Simulation summary

Na3Cu2F5 (sodium copper fluoride) (#139); PBE+U+D3(BJ); computed lowest direct bandgap: 1.589 eV
ordered Si0.5Ge0.5(010) surface (#8), slab thickness 4.0 Å, H-passivated; HSEsol; computed lowest direct bandgap: 2.767 eV
tetragonal γ-LiAlO2(001) surface, 4.7 Å thick film; revTPSS; computed lowest direct bandgap: 3.701 eV
antifluorite Mg2Sn(111) surface, 7.8 Å thick film; optB88-vdW; computed lowest direct bandgap: 1.135 eV [measured: bulk Mg2Sn (Fm-3m): smallest direct gap 1.2 eV]
PbFCl-type BaHCl(100) surface, 4.4 Å thick film; PBE+D3; computed lowest direct bandgap: 4.063 eV
In2AlP2As (P3m1), (11-20) surface, 4.2 Å film; LDA; computed lowest direct bandgap: 1.894 eV
Ge2N2O(010) surface (#36), 5.8 Å thick film; HSE06@PBE; computed lowest direct bandgap: 2.618 eV
LiSbF2Br2(100) surface (#31), 5.9 Å thick film; PBE0@PBE; computed lowest direct bandgap: 4.042 eV